Simulation summary

compound, symmetry, method, result
half-Heusler GeNiZr, -, r2SCAN meta-GGA, slope of wavenumber versus pressure for the highest mode at the Brillouin zone centre 2.84 cm⁻¹ per GPa; Grüneisen parameter γ of the highest Γ-point mode 1.70; pressure coefficient of the highest-frequency Raman mode 2.84 cm⁻¹ per GPa; lowest mode Grüneisen parameter among Γ-point phonons above 50 cm⁻¹ 1.70; bulk modulus under hydrostatic pressure 149 GPa; ω_max(Γ) without LO-TO splitting 249 cm^-1
Li₉Y, R3̄m, r2SCAN meta-GGA, slope of wavenumber versus pressure for the highest mode at the Brillouin zone centre 33.77 cm⁻¹ per GPa; Grüneisen parameter γ of the highest Γ-point mode 1.48; pressure coefficient of the highest-frequency Raman mode 31.19 cm⁻¹ per GPa; lowest mode Grüneisen parameter among Γ-point phonons above 50 cm⁻¹ 0.59; bulk modulus under hydrostatic pressure 14 GPa